mBEEF run on Ru3FeCa2Si2P2 in C2 (remark: doubtful: it includes the strain energy of another functional's geometry) finished: E_mix (ref. CaFe2SiP and CaRu2SiP, both I4mm) = 13.75 meV atom⁻¹
HSE run on chalcopyrite GaAgS2, aluminum incorporated on the gallium sublattice (Al_Ga), 1 in 16 finished: lattice parameter a = 5.769 Å, unit-cell parameter c = 10.46 Å, mean distance between the dopant and its 4 nearest neighbours = 2.264 Å, lattice volume change on a per-atom basis = -0.110 %
r2SCAN+rVV10 run on Al5Ni2Pt2Ru in P4mm finished: density of electronic states g(E) within roughly 0.2 eV on either side of the Fermi level = 0.357 states/eV per atom
HSEsol run on Fe6CoPt2Ni in P4mm, (110) surface, 7.7 Å film (remark: doubtful: it includes the strain energy of another functional's geometry) finished: surface energy = 2.35 J m-2
HSE run on MnMgP (100) in P4/nmm, 9.3 Å film finished: electron work function = 4.19 eV
HISS+SOC run on Al4GaAs2Sb3 (010) in Cm, 4.2 Å film finished: IP = 5.94 eV
r²SCAN run on Nb3TaC2N2 (11-20) in P-6m2, 7.5 Å film finished: computed energy band gap = 0.00 eV
rev-vdW-DF2 run on WOCl4 in I4, Ta substituting for W, 1 in 5 (remark: doubtful: the moment doesn't fit the electron count, so bands are partly filled on this k-mesh) finished: total spin magnetic moment of the cell = 0.745 μ_B, largest local magnetic moment (spin contribution) = 0.110 μ_B
r²SCAN run on Ga3Fe7 in P-1, cadmium incorporated on the gallium sublattice (Cd_Ga) (next to 12 Fe), 1 in 9 (remark: doubtful: it relaxed to a cell whose proportions differ from the given one's by over 8%) finished: density of electronic states g(E) within roughly 0.4 eV on either side of the Fermi level = 0.502 states/eV per atom, spin polarization ratio near the Fermi energy = -36.10 %, total spin magnetic moment of the cell = 53.35 μ_B, largest local magnetic moment (spin contribution) = 2.747 μ_B
DD-PBE0 run on SnMn2F6 in P-31m, neutral manganese vacancy (V_Mn), 27-atom cell finished: computed largest energy gap near the Fermi level = 4.691 eV, computed HOMO-LUMO energy gap ΔEHL = 4.691 eV, total spin magnetic moment of the cell = 25 μ_B, largest local magnetic moment (spin contribution) = 4.660 μ_B
HISS run on RbKNaSb in F-43m, (110) surface, 14.4 Å film (remark: doubtful: it includes the strain energy of another functional's geometry) finished: surface energy = 0.23 J m-2
GGA-PBEsol run on ZnAg2Sr in R3m finished: compression modulus = 46 GPa
r²SCAN run on Mg3CdPdPtCu6 in R3m finished: atomic volume = 14.8 A^3/atom
DFT-LDA run on Zn4Mg2SeS4Te in Cm (remark: doubtful: it includes the strain energy of another functional's geometry) finished: formation energy from the elements = -0.90 eV per atom
r2SCAN+D3(BJ)-ATM run on ScLiNa2Cl6 in R3, neutral chlorine vacancy (V_Cl) (site 2 of 2), 40-atom cell finished: computed largest energy gap near the Fermi level = 4.160 eV, computed HOMO-LUMO energy gap ΔEHL = 0.288 eV
SevenNet-0 (machine-learned potential) run on CoFe4Mn2 in C2 (remark: doubtful: it relaxed to a cell whose proportions differ from the given one's by over 8%) finished: atomic volume = 10.8 A^3/atom